Simulation summary

- GaHf3N2 (space group P63/mmc): DFT (r2SCAN) mean ε2 of the transitions between bands from 800 to 2500 nm 39.6, mean absorption of a small sphere in water from 700 to 1350 nm 4.2 μm² per μm³, mean absorption of a small sphere in water from 400 to 700 nm 15.5 μm² per μm³
- Y4Co4Ga (space group C2/m): DFT (r2SCAN) density 6.21 g/cm³, energy above competing phases 56 meV/atom, cohesive energy 4.47 eV/atom, states at Fermi level 0.60 per eV per atom
- MgGa2S4 (space group C2/c): DFT (r2SCAN) formation energy -1.08 eV/atom
- CuCr2O4 (space group I41/amd): Meep, on r2SCAN+U with the gap of HSE06 wire-grid extinction ratio at 193 nm 17.4 dB, wire-grid transmittance at 193 nm 36 %
- chalcopyrite LiInTe2 (space group I-42d): r2SCAN+rVV10 lattice thermal conductivity in its best direction at 300 K by the Boltzmann equation in r2SCAN 5.24 W/(m K)
- Cu2ZnGeTeS3 (space group Cm), temperature: 300, mass of: Zn, mass: 200.6: Boltzmann equation in r2SCAN, with Zn's mass set to 200.6 mean lattice thermal conductivity at 300 K by the Boltzmann equation in r2SCAN, with one element's mass changed 4.88 W/(m K), lattice thermal conductivity in its best direction at 300 K by the Boltzmann equation in r2SCAN, with one element's mass changed 5.53 W/(m K), lattice thermal conductivity in its worst direction at 300 K by the Boltzmann equation in r2SCAN, with one element's mass changed 4.53 W/(m K), ratio of the best direction's lattice thermal conductivity to the worst's at 300 K by the Boltzmann equation in r2SCAN, with one element's mass changed 1.22, mean lattice thermal conductivity with one isotope of each element at 300 K by the Boltzmann equation in r2SCAN, with one element's mass changed 5.06 W/(m K), mean width of the phonons, as a share of their frequency, at 300 K by the Boltzmann equation in r2SCAN, with one element's mass changed 2.31 %
- ZnAuGaS3 (space group P1): r2SCAN+rVV10 lattice thermal conductivity in its best direction at 300 K by the Boltzmann equation in r2SCAN 1.52 W/(m K)
- BiPtS (space group P213): DFT (r2SCAN) density 11.30 g/cm³, energy above competing phases 57 meV/atom, cohesive energy 4.00 eV/atom, states at Fermi level 0.47 per eV per atom
- defect chalcopyrite HgIn2Te4(101) surface: DFT (r2SCAN) surface energy 0.30 J/m2
- PbGeSe2 (space group Pm): Boltzmann equation in r2SCAN+rVV10 share of the lattice thermal conductivity that is tunnelling between modes at 300 K by the Boltzmann equation in r2SCAN 7.29 %, ratio of the best direction's lattice thermal conductivity to the worst's at 300 K by the Boltzmann equation in r2SCAN 1.95, lattice thermal conductivity in its worst direction at 300 K by the Boltzmann equation in r2SCAN 1.11 W/(m K), mean width of the phonons, as a share of their frequency, at 300 K by the Boltzmann equation in r2SCAN 4.76 %, mean lattice thermal conductivity in r2SCAN with dispersion forces at 300 K 1.6 W/(m K)
- CaNbN2 (space group R-3m): r2SCAN, with independent particles film's extinction coefficient k at 193 nm 1.53, film's refractive index n at 193 nm 2.85, thickness for an optical density of 3 at 193 nm 66 nm
- YRu2Al10(100) surface (space group Cmcm): DFT (r2SCAN) surface energy 1.38 J/m2
- epsilon-Fe2N-type V2C: DFT (r2SCAN) bulk modulus 263 GPa
- Cu2CdSiTe2S2 (space group Fmm2), temperature: 300: DFT (r2SCAN) lattice thermal conductivity along c at 300 K by the Boltzmann equation in r2SCAN 1.87 W/(m K)
- D019 Fe3Sn(10-10) surface (space group P63/mmc): DFT (r2SCAN) surface energy 1.18 J/m2
- Ag2HgO2 (space group P43212): HSE06, with r2SCAN's spin-orbit correction calculated band gap in the photodiode 1.45 eV
- Sr2As2O7(021) surface (space group C2/m): DFT (r2SCAN) surface energy 0.67 J/m2
- Er2(SO4)3 (space group Pbcn): hybrid DFT (HSE06) density 3.79 g/cm³, energy above competing phases -280 meV/atom [experiment: density 3.678 g/cm³ (orthorhombic)]
- BiSc4Te3 (space group P-6m2): r2SCAN+rVV10 formation energy -1.25 eV/atom
- NaBa3O2(001) surface (space group P21/m): DFT (r2SCAN) work function 2.19 eV
- Fe15GaGe4 (space group R-3m): DFT (r2SCAN) magnetic moment 1.81 μB/atom
- TaNb2Ga (space group Cmmm): DFT (r2SCAN) density 10.44 g/cm³, energy above competing phases 117 meV/atom, cohesive energy 6.08 eV/atom, states at Fermi level 0.76 per eV per atom
- ZrNbB2 (space group Amm2): G0W0 from r2SCAN narrowing of the bands at the Fermi level by G0W0 from r2SCAN -1 %, occupied bandwidth by G0W0 from r2SCAN 11.16 eV, quasiparticle weight Z at the Fermi level by G0W0 from r2SCAN 0.72
- MoO(PO4) (space group P4/n): r2SCAN+U+rVV10 density 4.32 g/cm³, energy above competing phases -43 meV/atom [experiment: density 4.06 g/cm³ (single crystal, directly measured density)]
- MgHgIn(10-10) surface (space group P-62m): DFT (r2SCAN) surface energy 0.60 J/m2
- La2NiP2 (space group P63/mmc): DFT (PBEsol) formation energy -1.33 eV/atom
- Ni34Tc3O40 (space group I4/mmm): r2SCAN+U shear modulus 94 GPa, Young's modulus 242 GPa
- In4Se3 (space group Pnnm): r2SCAN+rVV10 density 5.95 g/cm³, energy above competing phases 8 meV/atom, cohesive energy 3.21 eV/atom
- Pb3V2O8 (space group C2): hybrid DFT (HSE06) electronic permittivity 4.42, lowest optical vibration at Γ 36 cm⁻¹, highest vibration at Γ, with the longitudinal shift 922 cm⁻¹
- MgB2O4 (space group Pbcn), temperature: 300: hybrid DFT (HSE06) lattice thermal conductivity along c at 300 K by the Boltzmann equation in HSE06 4.25 W/(m K)
- Ba3Pt2Zn2As4(21-1) surface (space group C2/m): DFT (r2SCAN) surface energy 0.56 J/m2
- NaLi3(NH2)4 (space group I-4): HSE06+D3 calculated band gap 4.37 eV